DFT results

CuAl2AsSe2 (I-4m2) was studied in LDA+U, where its mean electron effective mass equals 0.16 electron masses.
MgZn3Se2Te2 (Amm2) was studied in r²SCAN, where its mean electron effective mass equals 0.14 electron masses.
Al4TeSe2S (Pm) was studied in r2SCAN+D3(BJ), where its mean electron effective mass equals 0.45 electron masses.
Within GLLB-SC, Li4NCl (R-3m) (under biaxial strain of -1% in the (0001) plane) is found to have a mean electron effective mass of 0.49 electron masses.
AcCuF6 (C2/m) was studied in HISS (remark: doubtful), where its mean electron effective mass equals 3.18 electron masses.
Within r²SCAN, AlNbO4 (Pnc2) (remark: doubtful) is found to have a mean electron effective mass of 3.25 electron masses.
FrPtH (Cmcm) was studied in r²SCAN, where its mean electron effective mass equals 0.42 electron masses.
CsRbInBr5 (Pmmm) was studied in r²SCAN, where its mean electron effective mass equals 0.51 electron masses.
Pd2P4SO11 (P2) was studied in PBEsol (remark: doubtful), where its mean electron effective mass equals 4.25 electron masses.
Mg2AlNbO6 (Fm-3m) was studied in r²SCAN, where its mean electron effective mass equals 0.35 electron masses.
Cs8AsPI2 (C2/m) was studied in mBEEF (remark: doubtful: the gap is so narrow that the bands may be inverted), where its mean electron effective mass equals 0.29 electron masses.
Na2Li4AcScP4 (C2/m) was studied in r2SCAN+rVV10 (remark: doubtful), where its mean electron effective mass equals 0.55 electron masses.
Within SOGGA, Sr3W2O9 (R-3m) is found to have a mean electron effective mass of 0.71 electron masses.
MgAg2SiSSe3 (Cm) was studied in HLE17, where its mean electron effective mass equals 0.25 electron masses.
NaTlTeSe4 (Cm) was studied in r²SCAN, where its mean electron effective mass equals 0.25 electron masses.
KYLuF7 (Amm2) was studied in PBEsol, where its mean electron effective mass equals 0.58 electron masses.
Cs4Br2IClF4 (Amm2) was studied in LDA, where its mean electron effective mass equals 1.50 electron masses.
Within r²SCAN, InGa3P2Sb2 (C2) is found to have a mean electron effective mass of 0.07 electron masses.
Ba2MgS3 (Immm) was studied in r²SCAN, where its mean electron effective mass equals 0.45 electron masses.
Within r2SCAN+SOC, AgIn4AlSe8 (P-42m) is found to have a mean electron effective mass of 0.16 electron masses.
Within r2SCAN+rVV10, Al6SbAs5 (Cm) (remark: doubtful: the gap is so narrow that the bands may be inverted) is found to have a mean electron effective mass of 0.19 electron masses.
Within OFR2, ScY2AlN4 (R-3m) is found to have a mean electron effective mass of 0.27 electron masses.
Within PBEsol, Rb2TeO4 (I4/mmm) is found to have a mean electron effective mass of 0.67 electron masses.
Within r²SCAN, BaMgOPo (P6_3mc) is found to have a mean electron effective mass of 0.20 electron masses.
MgZn3S2Te2 (R3m) was studied in v2-sregTM, where its mean electron effective mass equals 0.17 electron masses.
Be2Si2P3As (C2) was studied in mTASK, where its mean electron effective mass equals 0.33 electron masses.
Within r2SCAN+D3(BJ), Cd2HgZnS4 (P3m1) is found to have a mean electron effective mass of 0.13 electron masses.
ZnCdHg2S4 (I-4) was studied in r²SCAN, where its mean electron effective mass equals 0.09 electron masses.
Within LDA, RbCa2Cl5 (Immm) is found to have a mean electron effective mass of 0.40 electron masses.
Within r²SCAN, Ca3Mg2Cu2As4 (P-3m1) is found to have a mean electron effective mass of 0.43 electron masses.
Ga4BAs5 (I-4) was studied in r²SCAN (remark: doubtful), where its mean electron effective mass equals 0.17 electron masses.
Within PBEsol, K2ScSbTe2S2 (P2/m) is found to have a mean electron effective mass of 0.38 electron masses.